Calculated properties

We ran PBEsol on Ga5N2PSb2 in R3m (at 2.5 GPa) and found that its average DOS within approximately ±0.2 eV of the Fermi level is 0.210 states/eV per atom.
We ran PBEsol on tetragonal TaMn2P2 in I4/mmm and found that its average DOS within approximately ±0.2 eV of the Fermi level is 0.926 states/eV per atom.
When tetragonal HfMn2Zn3 in P4/mmm (constrained to the HfTi2Zn3 lattice) is calculated with PBEsol, the average DOS within approximately ±0.2 eV of the Fermi level is 0.642 states/eV per atom, the spin polarization around the Fermi energy is -18.27 %, the Hill shear modulus is 37.30 GPa, the VRH Young's modulus is 96.11 GPa, the elastic stiffness constant C11 is 87.58 GPa and the elastic stiffness constant C12 is 69.61 GPa.
We ran r2SCAN on orthorhombic MnCo2Cu4Pt in Fmm2 (constrained to the MnCo2Ni4Pt lattice) and found that its average DOS within approximately ±0.2 eV of the Fermi level is 0.492 states/eV per atom, its spin polarization around the Fermi energy is -40.61 % and its maximum site-projected spin moment is 3.777 Bohr magnetons.
We ran rev-vdW-DF2 on hexagonal MoTaS2Se2 in P-6m2 (under biaxial strain of +1.6% in the (0001) plane, other dimensions fixed) and found that its average DOS within approximately ±0.2 eV of the Fermi level is 0.500 states/eV per atom, its E(ε) − E(0) is 6.924 meV per atom and its avg. in-plane stress (+ = tension) is 3.532 GPa.
When orthorhombic ordered W0.6Mo0.4 in Fmmm (uniaxial strain ∥ [001]: -1.5%) is calculated with r2SCAN, the average DOS within approximately ±0.2 eV of the Fermi level is 0.459 states/eV per atom and the applied uniaxial stress (σ > 0 for tension) is -5.684 GPa.
When cubic TiNiAgAl in F-43m is calculated with r2SCAN, the average DOS within approximately ±0.2 eV of the Fermi level is 0.527 states/eV per atom and the mean Fermi velocity ⟨v_F⟩ is 2.353 10⁵ m/s.
We ran TM on TaZn3 in P-6m2 and found that its average DOS within approximately ±0.2 eV of the Fermi level is 0.517 states/eV per atom and its mean Fermi velocity ⟨v_F⟩ is 5.147 10⁵ m/s.
We ran r2SCAN on tetragonal CuAl6 in I4/mmm ((001) plane strained biaxially by -1.5%) and found that its average DOS within approximately ±0.2 eV of the Fermi level is 0.341 states/eV per atom, its E(ε) − E(0) is 2.949 meV per atom and its avg. in-plane stress (+ = tension) is -2.241 GPa.
When tetragonal Sc4Fe in I4/m is calculated with LDA, the average DOS within approximately ±0.2 eV of the Fermi level is 1.078 states/eV per atom.
We ran r2SCAN on TaNbRu2Cu4 in Pmm2 (-1% uniaxial strain along [001]) and found that its average DOS within approximately ±0.2 eV of the Fermi level is 0.638 states/eV per atom, its E(ε) − E(0) is 0.464 meV per atom and its applied uniaxial stress (σ > 0 for tension) is -1.201 GPa.
We ran r2SCAN on tetragonal ordered Hf2Mo0.5W0.5Pb in P4/mmm and found that its average DOS within approximately ±0.2 eV of the Fermi level is 0.442 states/eV per atom.
We ran PBEsol on rhombohedral Eu3SnZnTe5 in R3m (under biaxial strain of +3% in the (0001) plane, other dimensions fixed) (remark: doubtful: the average over energy may be far from the value at the Fermi level itself, and can even change the other way) and found that its average DOS within approximately ±0.2 eV of the Fermi level is 1.517 states/eV per atom and its spin polarization around the Fermi energy is 91.23 %.
When tetragonal La2Zn5Al3 in P-4m2 (under an applied pressure of 3 GPa) is calculated with SOGGA (remark: doubtful), the average DOS within approximately ±0.2 eV of the Fermi level is 0.380 states/eV per atom.
We ran PBEsol+SOC on β-uranium disilicide in P6/mmm and found that its average DOS within approximately ±0.2 eV of the Fermi level is 1.797 states/eV per atom, its maximum site-projected spin moment is 0.917 Bohr magnetons and its largest absolute orbital contribution to an atom's magnetic moment is 1.343 Bohr magnetons.
When cubic Rb2LiCdF6 in Fm-3m ((001) plane strained biaxially by -0.5%) is calculated with optB88-vdW, the average DOS within approximately ±0.2 eV of the Fermi level is 0.850 states/eV per atom, the E(ε) − E(0) is 0.522 meV per atom and the avg. in-plane stress (+ = tension) is -0.506 GPa.